formula	symmetry	functional	remark	result
GaTi3N2	No. 194	r²SCAN, from the optical spectrum	-	Drude plasma frequency 2.75 eV
Ba2Ag2Te3	No. 12	HSE06	-	calculated band gap 1.94 eV
Cu2ZnSiTeS3	No. 1	r²SCAN+rVV10	-	calculated band gap 1.51 eV
Mo5As4	I4/m	r²SCAN, for the best-conducting or the mean polarisation	above a zero of ε1 at 0.91 eV that is too damped to count	Epl of the lowest plasmon mode (best-conducting or average polarization) 22.71 eV